When cadmium sulfide [P63mc] (on the lattice of CdSe) is calculated with r²SCAN, the elastic stiffness constant C33 is 64.72 GPa, the elastic stiffness constant C44 is 17.22 GPa, the VRH Poisson's ratio is 0.253, the isotropic aggregate VP is 3.744 km/s, the aggregate shear-wave velocity VS is 2.154 km/s and the Debye characteristic temperature from elastic data is 231.8 K. Experimentally, unstrained CdS (P63mc) has a longitudinal speed of sound of 4.47 km/s and a transverse speed of sound of 1.8 km/s (300 K). Experimentally, unstrained CdS (hexagonal, P63mc) has a C33 of 93.61 GPa (single crystal, 298 K) and a Poisson's ratio of 0.38 (293 K, polycrystal average from single-crystal data). Experimentally, unstrained CdS (hexagonal, class 6mm, P63mc) has a C44 of 15 GPa. Experimentally, unstrained CdS (wurtzite, P63mc) has a Debye temperature of 219.32 K (from elastic constants). We ran GGA-PBEsol on C2 Mo1 Ta1 [P4/mmm] and found that its DOS near EF (about ±0.2 eV) is 0.467 states/eV per atom. We ran MACE-MPA-0 (machine-learned potential) on Co6 Ta1 W1 [Fm-3m] and found that its isotropic aggregate VP is 5.709 km/s, its aggregate shear-wave velocity VS is 3.200 km/s and its Debye characteristic temperature from elastic data is 464.2 K. When SnGeO4 [P21/c] (-1.6% biaxial strain in the (001) plane) is calculated with GGA-PBEsol, the longest Ge bond length in the first coordination shell is 1.953 Å and the out-of-plane strain normal to (001) is 1.246 %. We ran r2SCAN+D3(BJ) on F2 Li1 Mg1 [P4/mmm] (at 10 GPa) and found that its atomic volume is 11.1 Å^3/atom. When Ga2 S1 Se1 [R3m] is calculated with PET-OMAD-S+D3(BJ) (machine-learned potential), the ΔEf is -0.62 eV/atom. We ran GGA-PBEsol on Nb1 Si4 Ti1 [I4/mmm] and found that its DOS near EF (about ±0.2 eV) is 0.642 states/eV per atom. When Al4 Ga1 P5 [Imm2] is calculated with r²SCAN (remark: doubtful: it includes the strain energy of another functional's geometry), the ΔEf is -0.70 eV/atom. When Hf1 O6 Sr2 Ti1 [Amm2] (+4.5% shear strain between [001] and [100]) is calculated with GGA-PBE, the nearest-neighbor distance averaged over all atoms is 2.084 Å, the smallest first-neighbour distance of hafnium is 2.025 Å and the longest Hf bond length in the first coordination shell is 2.110 Å. When NbWMo2Ge8 [Pmmm] (-1% uniaxial strain along [100]) is calculated with GGA-PBEsol, the unit cell dimension a is 3.278 Å, the b is 6.663 Å, the c is 8.272 Å, the ρ is 9.646 g/cm³, the nearest-neighbor distance averaged over all atoms is 2.683 Å and the smallest first-neighbour distance of molybdenum is 2.685 Å. When Mo3 S5 Se3 Ta1 [P3m1] (+3% biaxial strain in the (0001) plane, other dimensions held) is calculated with r2SCAN+D3(BJ), the nearest-neighbor distance averaged over all atoms is 2.486 Å, the smallest first-neighbour distance of sulfur is 2.439 Å and the longest S bond length in the first coordination shell is 2.481 Å. We ran GGA-PBE on Fe4 Mn1 Ni11 [Cm] (-1.2% biaxial strain in the (010) plane) and found that its atomic volume is 11.2 Å^3/atom. When Cd1 In1 O4 Sc1 [R3m] is calculated with GGA-PBEsol, the ΔEf is -2.11 eV/atom. When chalcopyrite silver aluminum selenide is calculated with r²SCAN, the ρ is 4.947 g/cm³, the nearest-neighbor distance averaged over all atoms is 2.462 Å, the unit cell dimension a is 5.997 Å, the c is 10.93 Å and the ⟨dNN⟩ (Al site, 4-fold coordination) is 2.395 Å. Experimentally, AgAlSe2 (I-42d) has a density of 5.07 g/cm³ (chalcopyrite, X-ray) and a = 5.968, c = 10.77 Å (chalcopyrite, 298 K). When Cd4S3Se [P-43m] is calculated with GLLB-SC, the hole effective mass (harmonic mean over directions) is 0.340 m_0. We ran GGA-PBEsol on Be3 O3 Se1 Zn1 [Pm] (-1.5% uniaxial strain along [100]) and found that its calculated min. direct gap is 0.414 eV.